| formula | symmetry | case | theory | result |
|---|---|---|---|---|
| HgMgZn2Te4 | Pm, #6 | - | GGA-PBEsol | mean distance from Zn to its 4 nearest neighbours 2.638 Å; mean distance from Mg to its 4 nearest neighbours 2.774 Å |
| CuRhF6 | R-3, #148 | neutral Rh antisite on the Cu site, 32-atom cell | r²SCAN | mean outward shift of the defect site's first shell of neighbours 0.029 Å; largest shift of a host atom 0.076 Å |